Calculated properties

crystal & space group & case & experiment & theory & E$_{vac}$ − E$_F$ [eV] \\
\hline
SmPdGe (210) & Pnma, #62 & - & - & r2SCAN & 3.74 \\
LaIrCu & Pnma & (210) surface & - & r2SCAN & 3.34 \\
ZrMo$_7$ (113) & P4/mmm, #123 & - & - & PBEsol & 4.23 \\
V$_3$Re (211) & Fm$\bar{3}$m, #225 & - & - & r2SCAN & 4.06 \\
Mg$_2$Pd$_3$Au (131) & Cmmm, #65 & - & - & r2SCAN & 4.43 \\
HfZnAl$_2$ (111) & P4/mmm, #123 & - & - & r2SCAN & 4.52 \\
TaNb2B2 & P4/mbm & (301) surface & - & r2SCAN & 4.04 \\
YAlGe (130) & Cmcm, #63 & - & - & r2SCAN & 3.95 \\
Er4CdS2 & Cmcm & (130) surface & - & r2SCAN & 3.27 \\
Ni$_3$Be$_2$Si (10$\bar{1}$0) & P$\bar{3}$m1, #164 & NM calculation & - & r²SCAN+rVV10 & 4.66 \\
YNbN$_2$ (0001) & P6$_3$/mmc, #194 & - & - & r2SCAN & 3.45 \\
copper germanide (110) & Pm$\bar{3}$m, #221 & - & Cu3Ge (ε1 (orthorhombic), Pmmn): work function = 4.47 eV (film, epitaxial on c-plane sapphire, twinned, average over surface, KPFM) & r2SCAN & 4.68 \\